Calculated properties

According to PET-MAD-S 1.6 (machine-learned potential), Pt2CuB [Imma] has a θ<sub>D</sub> from the mean sound velocity of 229.5 K. According to DFT-HSE06, Ti<sub>2</sub>MoAl<sub>5</sub> [Pmm2] has a θ<sub>D</sub> from the mean sound velocity of 579.3 K. At the SevenNet-l3i5 (machine-learned potential) level, Lu3S4 [C2/m] shows a θ<sub>D</sub> from the mean sound velocity of 251.8 K. According to DFT-r2SCAN, La<sub>2</sub>SrSnO<sub>6</sub> [R-3] has a θ<sub>D</sub> from the mean sound velocity of 377.8 K. At the DFT-PBEsol level, La<sub>2</sub>AgSi [Fm-3m] shows a θ<sub>D</sub> from the mean sound velocity of 195.8 K. At the MACE-MPA-0+D3(BJ) (machine-learned potential) level, Ca<sub>2</sub>C<sub>4</sub>N<sub>4</sub>SeS<sub>3</sub> [P1] shows a θ<sub>D</sub> from the mean sound velocity of 289.5 K. According to DFT-PBEsol, ZrPdGe [P-6m2] has a θ<sub>D</sub> from the mean sound velocity of 368.7 K. According to DFT-PBEsol, VSiC<sub>2</sub> [Pmn2<sub>1</sub>] has a θ<sub>D</sub> from the mean sound velocity of 658.4 K. According to DFT-r2SCAN, Cu<sub>2</sub>GeS<sub>3</sub> [Imm2] has a θ<sub>D</sub> from the mean sound velocity of 355.4 K. When Cu2GeS3 (Cc) is measured, the Debye temperature is 254 K (300 K). According to DFT-HSE06, NiCuAl<sub>2</sub> [P3m1] has a θ<sub>D</sub> from the mean sound velocity of 396.8 K. According to DFT-HSE06, ScInS<sub>2</sub> [R-3m] has a θ<sub>D</sub> from the mean sound velocity of 310.8 K. According to DFT-PBEsol, TiMo2V [F-43m] has a θ<sub>D</sub> from the mean sound velocity of 374.1 K. At the DFT-PBEsol level, MgSc<sub>2</sub>O<sub>4</sub> [Imma] shows a θ<sub>D</sub> from the mean sound velocity of 613.4 K. At the DFT-PBEsol level, MnRuRhGe [F-43m] shows a θ<sub>D</sub> from the mean sound velocity of 435.0 K. At the DFT-r2SCAN level, B11 TiAu [P4/nmm] shows a θ<sub>D</sub> from the mean sound velocity of 305.9 K. According to DFT-PBEsol, Hf<sub>2</sub>ZrRh [P4/mmm] has a θ<sub>D</sub> from the mean sound velocity of 267.7 K. At the DFT-PBEsol level, TiCuIn [P6<sub>3</sub>/mmc] shows a θ<sub>D</sub> from the mean sound velocity of 364.1 K. According to DFT-PBEsol, Ta<sub>2</sub>NbGe<sub>6</sub> [C222] has a θ<sub>D</sub> from the mean sound velocity of 441.7 K. According to PBEsol+D3(BJ), BaSrTe2 [R3m] has a θ<sub>D</sub> from the mean sound velocity of 184.7 K. According to DFT-PBEsol, V4C3 [C2/m] has a θ<sub>D</sub> from the mean sound velocity of 778.3 K. At the DFT-PBEsol level, MgYSn2 [P4/mmm] shows a θ<sub>D</sub> from the mean sound velocity of 240.7 K. According to DFT-PBEsol, CsCdAs [C2/m] has a θ<sub>D</sub> from the mean sound velocity of 130.4 K. At the DFT-PBEsol level, Sc<sub>2</sub>In<sub>2</sub>Al<sub>3</sub>N<sub>7</sub> [R3m] shows a θ<sub>D</sub> from the mean sound velocity of 748.7 K. According to DFT-PBEsol, Li<sub>5</sub>PTe [P4/mmm] has a θ<sub>D</sub> from the mean sound velocity of 421.4 K.